Calculated properties

## ScAl (space group Pm3̄m), V_Sc–S complex, S coordination: 7 Sc + 3 Al, one Al atom shifted from Al site to Sc site
r²SCAN results
remark: not checked against measurements
binding energy of interstitial S to the vacancy (positive if they attract, without zero-point energy): 0.52 eV
binding energy of interstitial S to the vacancy (positive if they attract, with zero-point energy): 0.55 eV